First-principles data

[TASK] vacant O site near the amorphous HfO2/monolayer MoS2 interface, distance to interface 1 = 2.1 Å, in a-HfO2, Hf coordination number 3 (remark: one site in one model; shallow levels aren't counted; a lower structure may be missing): stable net charge for a Fermi energy anywhere between the band edges of the MoS2 monolayer = 2 e